Computed values

tetragonal Fe1 Nb4 Si1 [P4/mcc, #124]; r²SCAN; formation energy from the elements -0.3 eV/atom
tetragonal Cu1 Ga1 Mg2 S4 [I-42m, #121]; r2SCAN+rVV10; calculated direct band gap 2.07 eV